Mn on Al's site in alpha-Al2O3 (space group R-3c) was studied in r²SCAN with HSE06 band edges (remark: a further charge may be stable; this method missed its lab check), where its highest stable charge state equals 1 e and its q_min (lowest stable charge state) equals -1 e.

Zirconium at the indium position (ZrIn) in zinc-blende indium arsenide was studied in r²SCAN+rVV10, where its nearest-neighbor Zr-As distance (charge state +1) equals 2.62 Å and its off-center displacement of Zr (charge state +1) equals 0.11 Å.

Within RPBE//rev-vdW-DF2, CH2NH adsorbed on Al-terminated RuAl(100) (remark: the same calculation in rev-vdW-DF2 missed its lab check) is found to have an adsorption energy (negative values indicate binding) of -1.18 eV and a formation energy referenced to gas-phase CH₄, NH₃ and H₂ of 1.28 eV.

the reaction HCN* → CN* + H* on Si-terminated C54-TiSi2(111) was studied in rev-vdW-DF2 (remark: this method missed its lab check), where its barrier height from the adsorbed reactant to the transition state equals 1.38 eV and its apparent activation energy relative to the gas-phase reactant equals -0.31 eV.

the 180° wall between polar domains on the (101̄0) plane of wurtzite Al₀.₅₄₆Sc₀.₄₅₄N (IDB*-type inversion domain wall (zigzag), one random occupation of a 216-site cell) was studied in r²SCAN on r²SCAN+rVV10 geometries (remark: not checked against measurements), where its E_DW equals 177 mJ/m² and its mean E_b for domain wall motion by one step, wall kept flat equals 203 mJ/m².

The etch step *CoF + *F → CoF2(g) (the Co is an adatom, and takes F from the terrace) on Co(0001) with 4.8×10¹⁴ F/cm² on its terrace (0.84 nm² slab cell) was studied in RPBE//r²SCAN+rVV10 (remark: not checked against measurements), where its energy barrier from the start of the reaction path equals 0.25 eV and its transition-state energy relative to the adsorbed products equals 0.27 eV.

a short-circuited TaN(111)/ZnO(0001)/TaN(111) capacitor with a wurtzite film and N-terminated electrodes (t_FE = 8 cation layers, TaN (rock salt) strained to the FE, abrupt interfaces, single domain) was studied in RPBE on r²SCAN+rVV10 geometries (remark: not checked against measurements; an electrode reconstructed; sensitive to the k-mesh; carriers spilled into the film in r2SCAN+rVV10, so barriers and fields reflect a pinned band edge, not the interface), where its out-of-plane E-field in the film (negative if depolarizing) equals 3.5 MV/cm.

tetragonal (P4mm) BaTiO₃(001) sandwiched between NiO₂-terminated LaNiO₃(001) electrodes under short-circuit conditions (17 cation planes thick, ending in BaO, cubic perovskite LaNiO3 strained to fit the film, abrupt single-domain model, planes counted from the interface that the polarization points away from) was studied in r²SCAN+rVV10 (remark: not checked against measurements), where its layer-averaged cation Bader charge (cation layer 7) equals 1.56 e, its layer-averaged cation Bader charge (cation layer 8) equals 2.30 e, its layer-averaged cation Bader charge (cation layer 9) equals 1.56 e, its layer-averaged cation Bader charge (cation layer 10) equals 2.30 e, its layer-averaged cation Bader charge (cation layer 11) equals 1.56 e and its layer-averaged cation Bader charge (cation layer 12) equals 2.30 e.

the gas-phase reaction Pt(MeCp)(CH3)3 → Pt(CH3)3 + MeCp was studied in rev-vdW-DF2//PBE0-D3(BJ) (remark: not checked against measurements), where its reaction enthalpy at 298 K equals 278.3 kJ mol⁻¹.

Within transition-state theory on HSE06-D3(BJ)//r²SCAN+rVV10, tetrakis(dimethylamido)hafnium adsorbed on a full inhibitor layer of aniline (bound by aniline + OH* → C6H6N* + H2O; 4.2 per nm²), less one molecule per cell, on amorphous HfO2 with 6.7 OH per nm² (1.19 nm² cell) (remark: not checked against measurements; one patch of a glass that a learned potential made; with estimated vibrations) is found to have an Arrhenius parameter E_a of molecular desorption at 250 °C of 0.90 eV, a log10 of the molecular desorption rate constant in s⁻¹ at 150 °C of 8.4, a log10 of the molecular desorption rate constant in s⁻¹ at 250 °C of 10.5 and a log10 of the molecular desorption rate constant in s⁻¹ at 350 °C of 11.8.

Within RPBE//r²SCAN+rVV10, the reaction AsH2C(CH3)3(g) → AsHC(CH3)3* + H* (dissociative adsorption) at two top atoms that surface each other across a trough (bare Si and bare Si) on otherwise H-passivated Si(110) surface (in-plane supercell area 1.25 nm²) (remark: not checked against measurements; that state lies past the path's highest saddle) is found to have an adsorption energy of the reactant before it reacts (negative values mean binding) of -0.31 eV.

Within r2SCAN meta-GGA, a Ga atom (bonded to 4 O; 3.56 Å from the defect) at interstitial H (charge +1; as a hydroxyl; nearest metals In at 2.6 Å, In at 2.6 Å, In at 3.0 Å, Ga at 3.0 Å and Zn at 3.3 Å) in a-InGaZnO₄ at a low density of 4.75 g/cm³ (remark: not checked against measurements; a learned potential made the glass; without the cell's charged background, about 0.2 eV higher per unit of positive charge; with the core hole its sign may differ) is found to have a Ga 1s binding energy shift in the initial-state approximation, relative to the Ga mean in the pristine film of -0.10 eV and a defect-induced initial-state shift in the Ga 1s binding energy of the same atom of 0.18 eV.